crystal; case; method; harmonic vibrational frequency (64-site supercell, single k-point) [cm-1]
Si; H interstitial next to a substitutional Sb dopant, charge 0, C3v symmetry, local vibrational mode: the 2nd highest of 2, a bend or wag of H across its bond to Si, 2-fold degenerate; RPBE at r2SCAN's lattice; 780